DFT results

Formula; Symmetry; Case; Method; Remark; Binding energy (positive for attraction) [eV]
Cu; Fm-3m; N-P pair (interstitial N and P on Cu's site), 108-site supercell, 4.02 Å apart, sharing 1 host neighbour, N beside 6 Cu; DFT (r2SCAN); "not checked against measurements; may not be converged with the k-mesh"; -0.022